DFT results

Calculations on HgCd₄STe₄ [R3m] (+0.8% (0001) biaxial strain) with r2SCAN yield a strain along the (0001) plane normal of -0.652 %. With r2SCAN, we obtain for SrCaNI [P-3m1] (-0.5% biaxial strain in the (0001) plane) a strain along the (0001) plane normal of 0.249 %. With r2SCAN+rVV10, we obtain for ordered ZrS₁.₅Te₀.₅ [P3m1] (+1% (0001) biaxial strain) a strain along the (0001) plane normal of -0.542 %. Calculations on La4Ti3O12 [R-3] (+1.5% biaxial strain in the (0001) plane) with r2SCAN yield a strain along the (0001) plane normal of -1.130 %. Calculations on ordered Ge₀.₂₅Si₀.₇₅ [R3m] (+1.6% (0001) biaxial strain) with r2SCAN yield a strain along the (0001) plane normal of -0.586 %. Calculations on ordered Sc₀.₆Al₀.₄N [R-3m] (+2% (0001) biaxial strain) with HSE06 yield a strain along the (0001) plane normal of -0.695 %. Calculations on 6H-SiC [P63mc] (+2.4% biaxial strain in the (0001) plane) with r2SCAN yield a strain along the (0001) plane normal of -0.392 %. Calculations on ordered ZnS₀.₅Se₀.₅ [R3m] (+1% (0001) biaxial strain) with r2SCAN yield a strain along the (0001) plane normal of -0.611 %. With r2SCAN, we obtain for Pt2Au3 [R-3m] (+1% biaxial strain in the (0001) plane) a strain along the (0001) plane normal of -1.183 %. Calculations on BaMgPH [P6₃mc] (-1% (0001) biaxial strain) with r2SCAN yield a strain along the (0001) plane normal of 0.667 %. With HSE06, we obtain for RbLiSnCl₆ [P312] (+1.6% (0001) biaxial strain) a strain along the (0001) plane normal of -1.538 %. Calculations on In₂Al₃As₂Sb₃ [R3m] (-1.5% (0001) biaxial strain) with HSE06 yield a strain along the (0001) plane normal of 0.819 %.